Computed values

| formula | system | method | remark | Fermi-referenced Hf 4f binding energy of the solid minus the vacuum-referenced value for HfF4 gas [eV] |
|---|---|---|---|---|
| amorphous HfO2 between TiN(001) electrodes with 5.2 more O per nm² | Hf atom (bonded to 7 O at 2.07 to 2.36 Å; 2.9 Å from the defect's centre; 2.7 Å into the amorphous HfO2 from the electrode's outer plane) at O on N's site (in the electrode's outer plane) in a stack | PBEsol ΔSCF on r2SCAN geometries | atoms' shifts narrowly missed their lab check; one small model of the interface; the stack has a lower, rebuilt form; the oxide's binding energies are probably too high | -8.53 |